Calculated properties

When a free pair of neutral rubidium and zirconium atoms (lowest electronic state found, relative to the separate atoms) is calculated with scalar-relativistic r2SCAN (remark: not checked against measurements), the interaction energy (0.3 Å apart) is 9298.7 eV, the interaction energy (0.35 Å apart) is 6200.3 eV, the interaction energy (0.4 Å apart) is 4336.9 eV, the interaction energy (0.45 Å apart) is 3171.5 eV, the interaction energy (0.5 Å apart) is 2284.9 eV and the interaction energy (0.6 Å apart) is 1235.5 eV.

We ran scalar-relativistic CCSD(T) on a free pair of neutral fluorine and ruthenium atoms (lowest electronic state found, relative to the separate atoms) (remark: not checked against measurements) and found that its interaction energy (0.7 Å apart) is 233.0 eV, its interaction energy (0.8 Å apart) is 132.8 eV, its interaction energy (0.9 Å apart) is 78.61 eV, its interaction energy (1 Å apart) is 46.96 eV, its interaction energy (1.1 Å apart) is 27.30 eV and its interaction energy (1.2 Å apart) is 14.99 eV.

When a free pair of neutral yttrium and silver atoms (lowest electronic state found, relative to the separate atoms) is calculated with scalar-relativistic ωB97M-V (remark: not checked against measurements), the interaction energy (0.3 Å apart) is 10849.2 eV, the interaction energy (0.35 Å apart) is 7415.8 eV, the interaction energy (0.4 Å apart) is 5211.3 eV, the interaction energy (0.45 Å apart) is 3669.5 eV, the interaction energy (0.5 Å apart) is 2665.7 eV and the interaction energy (0.6 Å apart) is 1520.7 eV.

When a free pair of neutral magnesium and argon atoms (lowest electronic state found, relative to the separate atoms) is calculated with scalar-relativistic LDA (remark: not checked against measurements), the interaction energy (0.9 Å apart) is 92.44 eV, the interaction energy (1 Å apart) is 65.96 eV, the interaction energy (1.1 Å apart) is 46.84 eV, the interaction energy (1.2 Å apart) is 32.60 eV, the interaction energy (1.3 Å apart) is 22.34 eV and the interaction energy (1.4 Å apart) is 15.21 eV.